Be2Si3CN4 (P21) / HSE06 / net moment 0.00 μB/atom